Calculated properties

Crystal  Space group  Case  Functional  Total magnetic moment per atom [μ_B/atom]
CoPRh  P4/nmm, tetragonal  (1 0 1) slab, 9.0 Å thick film  DFT (r2SCAN)  0.31
Co8Ni4PdPt3  P3m1, trigonal  -  DFT-PBEsol  1.09
Co3NiPt2Si3  P3m1, trigonal  (11-20) slab, 3.8 Å thick film  DFT (r2SCAN)  0.52
BaV2CoO8  P-3  -  hybrid DFT (HSE06)  0.08